Computed values

Formula  Space group  System  Method  Remark  Result
tetragonal NbF4  I4/mmm, #139  -  LDA  doubtful: it includes the strain energy of another functional's geometry  formation energy -3.1 eV per atom
monoclinic Cd3Hg3S5Te  Cm, #8  neutral S vacancy (site 3 of 3), 36-atom cell, μ_i = μ_i(pure element)  r²SCAN  doubtful: it includes the strain energy of another functional's geometry  formation energy 1.7 eV
orthorhombic TlCrO2Cl2  Pmm2, #25  2D sheet, 1-layer slab  r²SCAN  doubtful  electron affinity 5.6 eV
tetragonal ordered SrPd2Ge1.5Si0.5  P-4m2, #115  neutral Sr vacancy, 30-site supercell  HSE  -  density of states within about 0.4 eV of the Fermi level 0.431 states/eV per atom